[PBE] Ge2 Mo1 Si2 W1 in Cm: E_f = -0.20 eV per atom
[r2SCAN+D4] O5 Se2 Zn1 in Pbcn: E_f = -1.05 eV per atom [experimental value: formation enthalpy = -888.3 kJ/mol (298 K, approximate, derived from dissolution enthalpy, acid solution calorimetry)]
[r2SCAN+rVV10] Ge1 Sb2 Se4 in R3m, free-standing 2D crystal, number of layers: 1 (remark: doubtful: it includes the strain energy of another functional's geometry): E_f = -0.19 eV per atom
[PBEsol] moganite (SiO2): E_f = -2.88 eV per atom [experimental value: SiO2 (alpha, P3121): formation enthalpy = -910.94 kJ/mol, or -3.1471 eV/atom (298 K)]